First-principles data

Ti₃TaNb₂GeSi₂ in No. 38
functional: PET-MAD-S 1.6 (machine-learned potential)
polycrystalline shear modulus in the Voigt-Reuss-Hill approximation: 87.77 GPa
E_VRH: 223.3 GPa
highest Γ-point phonon frequency of the simulation cell: 415.7 cm-1
mixing energy relative to Ti₃Nb₃GeSi₂ and Ti₃Ta₃GeSi₂ in the P6̄2m structure: 1.081 meV atom⁻¹
isotropic Poisson ratio (VRH): 0.272
aggregate compressional wave velocity VP: 6.165 km/s

CsHg₂InSe₄ in No. 23
functional: PBEsol
polycrystalline shear modulus in the Voigt-Reuss-Hill approximation: 8.28 GPa
E_VRH: 21.07 GPa
isotropic Poisson ratio (VRH): 0.273
aggregate compressional wave velocity VP: 2.088 km/s
shear sound speed (polycrystalline): 1.166 km/s

Li₁₀ZnAgCu₂ in No. 5
functional: PET-OMat-S (machine-learned potential)
polycrystalline shear modulus in the Voigt-Reuss-Hill approximation: 9.23 GPa
E_VRH: 24.93 GPa
highest Γ-point phonon frequency of the simulation cell: 418.0 cm-1
mixing energy relative to Li₅AgCu and Li₅ZnCu in the Imm2 structure: -1.542 meV atom⁻¹
isotropic Poisson ratio (VRH): 0.350
aggregate compressional wave velocity VP: 3.765 km/s

Cd4ZnSTeSe3 in C2
functional: Stillinger-Weber (force field)
polycrystalline shear modulus in the Voigt-Reuss-Hill approximation: 30.68 GPa
E_VRH: 77.86 GPa
highest Γ-point phonon frequency of the simulation cell: 365.8 cm-1
mixing energy relative to Cd₄ZnSTe₄ and Cd₄ZnSSe₄ in the Imm2 structure: 8.065 meV atom⁻¹
isotropic Poisson ratio (VRH): 0.269
aggregate compressional wave velocity VP: 4.180 km/s